Formula & Space group & System & Functional & Remark & Result & measured \\
\hline
rhombohedral Ga$_{6}$InP$_{7}$ & #160 & (0001) biaxial strain, ε$_{∥}$ = +2%, ε$_{⊥}$ = 0 & DSH+SOC & - & calculated minimum vertical band gap 1.914 eV & - \\
TaTiSiC3 & P3m1 & - & r²SCAN & - & calculated density 6.446 g/cm^3; average distance from each atom to its closest neighbor 1.971 Å; cell length a 3.248 Å; cell parameter along the c axis 8.261 Å; mean distance d$_{avg}$ of the 4 nearest atoms from the Ta site 2.056 Å & - \\
theta-Al$_{2}$O$_{3}$ & - & under uniaxial strain of +0.8% in the [100] direction & rMS-RPBEl & - & calculated minimum vertical band gap 5.510 eV & unstrained Al2O3 (hR10, R-3c): band gap 8.7 eV (ceramic, >99% purity) \\
rhombohedral ordered MgAl$_{0.5}$In$_{1.5}$O$_{4}$ & #166 & - & r²SCAN+D3(BJ) & - & effective mass of electrons 0.30 m0 & - \\
cubic AgCo$_{4}$Sn & #216 & - & MACE-MPA-0 (machine-learned potential) & - & G$_{VRH}$ 45.07 GPa; VRH Young's modulus 122.4 GPa; elastic constant C$_{11}$ 195.8 GPa; elastic constant C$_{12}$ 118.2 GPa; elastic constant C$_{44}$ 49.84 GPa; ν$_{VRH}$ 0.358 & - \\
TeO3 & R-3c & -4.5% biaxial strain in the (11-20) plane & evGW0@PBEsol & - & calculated minimum vertical band gap 4.022 eV & - \\
orthorhombic Zn6SeSTe4 & I222 & -0.8% (010) biaxial strain & RS-DDH & - & calculated band gap 1.00 eV & - \\
HfSTe & R-3m & - & vdW-DF-cx & doubtful: it includes the strain energy of another functional's geometry & E$_{f}$ -1.34 eV/atom & - \\
orthorhombic OTi$_{3}$ & #65 & - & HSE06 & - & DOS within ~0.2 eV of E$_{F}$ 0.401 states/eV per atom; average Fermi velocity 4.045 10⁵ m/s & - \\
trigonal ordered In$_{0.5}$Ga$_{0.5}$N & #156 & under uniaxial strain of -3% in the [0001] direction & r²SCAN & without LO-TO splitting & highest optical phonon frequency at Γ 676 1/cm & - \\
monoclinic GeRb$_{2}$SeTe & #11 & - & PET-OMat-S (machine-learned potential) & - & E$_{f}$ -0.76 eV/atom & - \\
CuGeNS & P63mc & - & r²SCAN & - & DOS within ~0.2 eV of E$_{F}$ 0.110 states/eV per atom & - \\
trigonal NbV$_{5}$ & #164 & - & GGA-PBEsol & - & elastic constant C$_{33}$ 225.6 GPa; elastic constant C$_{44}$ 57.67 GPa; free-carrier plasma energy averaged over all directions 5.948 eV; Drude plasma energy ħω_p along the c axis 6.218 eV; directionally averaged resistivity–mean free path product 5.303 10⁻¹⁶ Ω m²; resistivity–mean free path product in the basal plane 5.359 10⁻¹⁶ Ω m² & - \\
monoclinic As$_{2}$Ga$_{4}$NP & #6 & - & rSCAN & doubtful: it includes the strain energy of another functional's geometry & E$_{f}$ -0.35 eV/atom & - \\
monoclinic AgAu$_{4}$In & #12 & under uniaxial strain of +0.8% in the [001] direction & HSE06 & without LO-TO splitting & highest optical phonon frequency at Γ 146 1/cm & - \\
orthorhombic Al$_{3}$GaLuTi$_{2}$ & #42 & - & r²SCAN & - & mean Al–neighbor distance (9 nearest neighbors) 2.799 Å & - \\
orthorhombic Al$_{2}$CuRh & #47 & with the lattice vectors of AgCuAl$_{2}$ & GGA-PBEsol & - & average distance from each atom to its closest neighbor 2.660 Å; mean distance d$_{avg}$ of the 12 nearest atoms from the Rh site 2.690 Å & - \\
cubic CuSn$_{2}$ & #225 & - & GGA-PBEsol & doubtful & DOS within ~0.2 eV of E$_{F}$ 0.478 states/eV per atom; average Fermi velocity 10.98 10⁵ m/s & - \\
tetragonal ordered Ga$_{0.4}$Al$_{0.6}$Sb & #119 & - & r²SCAN & without LO-TO splitting & highest optical phonon frequency at Γ 340 1/cm & - \\
Sr2RuGa & R3m & - & GGA-PBEsol & - & volume 31.7 Å³/atom & - \\
monoclinic LuN$_{2}$Sc & #12 & - & GGA-PBEsol & without LO-TO splitting & highest optical phonon frequency at Γ 638 1/cm & - \\
FeNi4 & Immm & +3% biaxial strain in the (100) plane, other dimensions held & GGA-PBEsol & without LO-TO splitting & highest optical phonon frequency at Γ 241 1/cm & - \\
monoclinic AlBGaInP$_{4}$ & #6 & - & GGA-PBEsol & - & largest normal-mode wavenumber at the simulation cell's Brillouin-zone center 624.9 1/cm; enthalpy of mixing ΔH$_{mix}$ from the Pm end members InGa$_{2}$AlP$_{4}$ and InB$_{2}$AlP$_{4}$ 16.72 meV/atom & - \\
rhombohedral ordered In$_{0.25}$Al$_{0.75}$As$_{0.25}$Sb$_{0.75}$ & #160 & - & r²SCAN & - & calculated density 4.549 g/cm^3; average distance from each atom to its closest neighbor 2.595 Å; cell length a 8.683 Å; cell parameter along the c axis 10.67 Å; mean distance d$_{avg}$ of the 4 nearest atoms from the As site 2.561 Å & - \\